DFT results

Task: estimate the r2SCAN meta-GGA result for Mg₃Pt₄Si₂ (C2/m).
Answer: Pt 5d contribution to N(E_F) in states per eV per Pt atom 0.19 and Si 3p contribution to N(E_F) in states per eV per Si atom 0.33

Q: What does r2SCAN meta-GGA give for Au6Zn8Sn (R-3)?
A: The elastic stiffness constant C11 is 138 GPa, the elastic stiffness constant C12 is 91.4 GPa, the elastic stiffness constant C13 is 82.6 GPa, the elastic stiffness constant C33 is 151 GPa, the elastic stiffness constant C44 is 22.4 GPa and the elastic stiffness constant C14 is -0.4 GPa.